Calculated properties

Formula & System & Theory & Remark & Mean strontium–ligand distance [angstrom] & Minimum Sr bond distance d$_{min}$ [angstrom] & ECN of Sr & Maximum Sr displacement from the ideal position [angstrom] & Mean titanium–ligand distance [angstrom] & Minimum Ti bond distance d$_{min}$ [angstrom] \\
\hline
SrTiO$_3$ in its perovskite form & (110) film clamped to the lattice of SrVO3, space group Imm2 & r²SCAN+rVV10 & not checked against measurements & 2.702 & 2.564 & 11.3 & 0.02 & 1.938 & 1.920 \\
RP-phase Sr$_2$TiO$_4$ & I4/mmm film in (001) orientation, strained +0.5% along both in-plane directions & r²SCAN+rVV10 & not checked against measurements & 2.664 & 2.462 & 8.6 & 0.03 & 1.958 & 1.948 \\